Calculated properties

Task: estimate the r²SCAN ΔSCF on r²SCAN+rVV10 geometries result for a surface Si atom (bonded to H and 3 Si, and to Mo of the adsorbate; level with the adsorbate-free surface's top heavy atom) beside reacted MoO2Cl2 (split into Cl2MoO (on H and Si) and O (on Si)) on Si(111), with one H on each top Si atom (coverage 0.87 per nm²) (remark: its lab check passed, but had no case like this; other products may be lower).
Answer: Si 2p3/2 XPS peak position on a binding-energy scale zeroed at the adsorbate-free surface's vacuum level and calibrated with one measured line 104.09 eV, ΔBE(Si 2p3/2) vs. the substrate peak 0.10 eV, ΔBE_initial(Si 2p3/2) vs. substrate peak -0.01 eV and final-state contribution to the Si 2p3/2 core-level shift relative to the substrate peak 0.11 eV

Q: What does HSE06 ΔSCF on r²SCAN+rVV10 geometries give for a surface Si atom (bonded to 3 O, and to F of the adsorbate; 1.5 Å below the adsorbate-free surface's top heavy atom) beside reacted BF3 (split into BF2 (on O) and F (on Si)) on dehydrated a-SiO₂ surface carrying free OH groups (1.4 per nm²) alongside strained, exposed Si atoms (coverage 0.69 per nm²) (remark: its lab check passed, but had no case like this; one small patch, and a learned potential made the glass; the surface is metastable, as it has a lower form; other products may be lower)?
A: The Si 2p3/2 XPS peak position on a binding-energy scale zeroed at the adsorbate-free surface's vacuum level and calibrated with one measured line is 109.37 eV and the ΔBE(Si 2p3/2) vs. the substrate peak is 0.52 eV.